YAl intermetallic (No. 221), (110) surface, t_film = 7.6 Å by HSE06 -> work function φ 3.73 eV
WAlN2 (P3m1), neutral N interstitial, 32-atom cell by HSE06 -> electronic density of states near the Fermi level (within about 0.4 eV) 0.123 states/eV per atom
Mn6Fe6CoNi2 intermetallic (No. 8) by optPBE-vdW (remark: doubtful) -> net spin moment 0.08 Bohr magnetons per atom
GaAlNP (No. 156) by WC (remark: doubtful: it includes the strain energy of another functional's geometry) -> formation energy -0.48 eV/atom
manganese titanium selenide (Mn2TiSe4) (No. 2) by PET-OMat-S (machine-learned potential) -> V/N 20.0 Å³/atom
Hf2AlN MAX phase (P63/mmc), (10-10) surface, 13.7 Å film by r²SCAN -> electronic density of states near the Fermi level (within about 0.2 eV) 0.529 states/eV per atom
ZrCu3 intermetallic (No. 194), (10-10) surface, t_film = 9.7 Å by r²SCAN+SOC -> electronic density of states near the Fermi level (within about 0.2 eV) 0.520 states/eV per atom
BaNi2Ga2 intermetallic (No. 139), (100) surface, t_film = 6.2 Å by HSE06 -> electronic density of states near the Fermi level (within about 0.2 eV) 0.555 states/eV per atom
Hg3ZnSe2Te2 (Pm), As substituting for Te (next to 4 Hg), 1 in 8 by r²SCAN -> energy of substitution 0.76 eV
Zr5Al2Sn intermetallic (No. 69), Sn_Zr× defect (14-fold site), 32-site supercell by HSE06 -> electronic density of states near the Fermi level (within about 0.4 eV) 0.753 states/eV per atom
beryllium zinc selenide (BeZn3Se4) (No. 121), (100) surface, t_film = 8.3 Å by HSE06 -> average nearest-neighbor distance ⟨d_NN⟩ 2.269 Å, film thickness (nucleus to nucleus) 8.817 Å, shortest interatomic distance 2.151 Å
NbRuCo (P63/mmc) by MACE-MPA-0 (machine-learned potential) -> C44 95.55 GPa, Poisson's ratio (Hill) 0.312, longitudinal sound velocity v_l (polycrystalline) 6.456 km s⁻¹, polycrystalline transverse sound velocity 3.372 km s⁻¹, θ_D from the mean sound velocity 465.1 K
hcp aluminum, Li_Al defect, site fraction 1/36 by optB88-vdW (remark: doubtful) -> electronic density of states near the Fermi level (within about 0.4 eV) 0.374 states/eV per atom
ordered Hf0.25Zr0.75Se2 (No. 166), Li_i× defect, 24-atom simulation cell, with respect to the elemental phases by SOGGA (remark: doubtful: it includes the strain energy of another functional's geometry) -> energy of formation -1.84 eV
tantalum niobium vanadium carbide (TaNb4VC3) (No. 156), N_C defect (next to 3 Nb and 3 V), site fraction 1/12 by r²SCAN+rVV10 -> energy of substitution -1.41 eV
tantalum molybdenum nitride (TaMoN) (No. 8) by PBEsol (remark: doubtful: it relaxed to a cell whose proportions differ from the given one's by over 8%) -> formation energy -0.60 eV/atom
CaNiGa4 intermetallic (No. 51) by HSE06 -> electronic density of states near the Fermi level (within about 0.4 eV) 0.267 states/eV per atom
potassium phosphide (K2P3) (No. 69), V_P× defect (4-fold site), 30-site supercell by HSE06 -> average outward breathing displacement of the defect's nearest neighbours -0.759 Å, max. displacement of host atoms 0.813 Å
Sc2Au2Zn3 intermetallic (No. 12) by PBEsol -> V/N 17.2 Å³/atom
InSn intermetallic (No. 187), (11-20) surface, t_film = 4.9 Å by rVV10 (remark: doubtful: the cells may differ in a second way, such as a distortion that only some of them made, so their differences needn't come from the stated change) -> work function φ 4.06 eV
EuCd2Sb2 (P-3m1), (0001) surface, 7.4 Å film by PBEsol+SOC -> highest spin moment of any atom 6.580 μB, maximum absolute local orbital moment 0.213 μB
ScAsTe (No. 129) by HSE06 -> calculated band gap E_g 0.00 eV
tantalum titanium nitride (TaTi7N4) (No. 71), pair in the close arrangement by r²SCAN -> minimum Ta–Ta separation 2.924 Å
LaPd2SbP (No. 67), Cu_Pd defect (5-fold site), site fraction 1/12 by r²SCAN -> lattice parameter a 6.394 Å, lattice constant b 6.394 Å, length of lattice vector c 9.997 Å, average distance from the dopant site to its 5 nearest neighbors 2.455 Å, per-atom volume change ΔV/V_0 -0.500 %